Calculated properties

## VTlK₂Se₄ (No. 121), ε_[001] = +2%, uniaxial
PET-OMat-S+D3(BJ) (machine-learned potential) results
elastic strain energy: 1.756 meV per atom
axial stress under uniaxial loading (tensile positive): 0.953 GPa

## AlIn₂AsSb₂ (No. 119)
r2SCAN results
lattice parameter along the a axis: 4.438 Å
c-axis length: 18.87 Å
mass density: 5.138 g/cc
average nearest-neighbor distance: 2.678 Å

## orthorhombic PtGe, +3% biaxial (001) strain at constant perpendicular cell length
HSE12s results
computed bandgap energy: 0.00 eV
experiment: unstrained PtGe (B31, Pnma): band gap 0 eV (a metal, no gap)

## In₂Sc₄AsTe (No. 65)
optB88-vdW results
remark: doubtful: it includes the strain energy of another functional's geometry
formation enthalpy: -0.70 eV per atom

## AlPt₂Ta (No. 123)
vdW-DF3-opt1 results
formation enthalpy: -0.80 eV per atom

## Be₂LiNa₃S₄ (No. 8)
PBEsol results
volume: 17.3 Å³ per atom

## Ga₂MnBaGe (No. 123), -1.2% (100) biaxial strain
PBEsol results
computed bandgap energy: 0.00 eV

## Al₂Ag₂STeSe₂ (No. 5), +1% biaxial (001) strain at constant perpendicular cell length
HSE06 results
computed bandgap energy: 2.25 eV

## Zn₂CdMgO₄ (No. 119), +3% (001) biaxial strain
PBEsol results
elastic strain energy: 10.43 meV per atom
mean biaxial stress (tension positive): 5.319 GPa

## α-B (R-3m), at 5 GPa
PET-OMAD-S (machine-learned potential) results
C44: 220.5 GPa
VRH Poisson's ratio: 0.113
longitudinal sound speed in the polycrystalline material: 13.97 km/s
transverse wave speed c_T in a polycrystalline solid: 9.224 km/s
Debye temperature derived from elastic moduli: 1572 K
experiment: B (phase not stated) at ambient pressure: Poisson's ratio 0.089, longitudinal speed of sound 14.2 km/s (ceramic, ultrasonic velocity), transverse speed of sound 9 km/s, Debye temperature 1250 K (approximate value)

## Cu₂IrPt (No. 225), keeping the PtAgCu₂ lattice
r2SCAN results
magnetic moment per atom: 0.34 Bohr magnetons per atom

## ZnBeSe₂ (No. 156), ε_[0001] = -1.5%, uniaxial
RS-DDH results
computed direct gap E_g,dir: 3.531 eV

## GaPdO₂ (No. 194)
optPBE-vdW results
computed bandgap energy: 0.00 eV

## CsGeTlCl₆ (No. 149)
PET-MAD-S 1.6+D3(BJ) (machine-learned potential) results
volume: 34.7 Å³ per atom

## Zn₂HgMg₂Se₅ (No. 119)
PET-MAD-S 1.6+D3(BJ) (machine-learned potential) results
G_H: 20.25 GPa
aggregate Young's modulus Y (VRH): 54.04 GPa
C11: 87.18 GPa
C12: 27.88 GPa
C13: 46.26 GPa
C33: 73.32 GPa

## InAlB2P4 (Pmm2), at 2.5 GPa
HSE06 results
volume: 16.4 Å³ per atom

## Hf2C (P-3m1), on the lattice of Ta2C
PET-MAD-S 1.6 (machine-learned potential) results
lowest ω_opt(Γ) (< 0 if imaginary): 149.3 cm^-1

## Ti₄C₃ (No. 65)
SCAN+rVV10 results
volume: 11.4 Å³ per atom

## CoMo₂ (No. 140)
r2SCAN results
volume: 13.8 Å³ per atom

## Mg3CdAs8 (C222)
PBEsol results
harmonic mean of the directional hole effective masses: 0.229 m_e
G_H: 16.84 GPa
aggregate Young's modulus Y (VRH): 44.57 GPa
ω_max(Γ) of the simulation cell: 298.2 cm^-1
ΔH_mix relative to CdAs₂ (I4122) and MgAs₂ (I4122): -0.001 meV per atom
VRH Poisson's ratio: 0.324

## SnCuSr (No. 194), keeping the SrCuGe lattice
M06-SX results
density of states within about 0.2 eV of the Fermi energy: 0.281 states/eV per atom

## Sn₂BaGe₂ (No. 139)
HISS+SOC results
volume: 28.4 Å³ per atom

## PdNa₂Se₂ (No. 36)
GW (G₀W₀@r2SCAN) results
computed bandgap energy: 1.77 eV

## Pd₃Hf (No. 221)
r2SCAN results
remark: without LO-TO splitting
highest phonon wavenumber at q = 0 (without LO–TO splitting): 201 cm^-1

## BaLa2O4 (Cmcm)
r2SCAN results
volume: 18.4 Å³ per atom

## FeV₂NbTi₂ (No. 12), -1.5% (100) biaxial strain
PET-OMat-S (machine-learned potential) results
volume: 15.1 Å³ per atom

## Pt₃Ni₂Co₄ (No. 12)
PET-OMat-S (machine-learned potential) results
G_H: 98.03 GPa
aggregate Young's modulus Y (VRH): 254.2 GPa
ω_max(Γ) of the simulation cell: 281.4 cm^-1
ΔH_mix relative to Ni₂Pt (P-3m1) and Co₂Pt (P-3m1): -6.081 meV per atom
VRH Poisson's ratio: 0.297
longitudinal sound speed in the polycrystalline material: 5.001 km/s

## SnSi₅C₆ (No. 156), -0.8% (0001) biaxial strain
TASK results
computed bandgap energy: 1.30 eV

## Cs2SbOF5 (I4mm)
r2SCAN+D3(BJ)-ATM results
electron effective mass m*: 0.78 m_e

## Mn₂SrSb₂ (No. 164), +2% (0001) biaxial strain
SevenNet-l3i5 (machine-learned potential) results
remark: not the ground state; doubtful: it relaxed to a cell whose proportions differ from the given one's by over 8%
elastic strain energy: 3.820 meV per atom
mean biaxial stress (tension positive): 1.075 GPa

## Cu2Al2S2TeSe (P1)
vdW-DF-cx results
computed bandgap energy: 1.13 eV

## HgPtF₆ (No. 148)
LDA results
volume: 13.1 Å³ per atom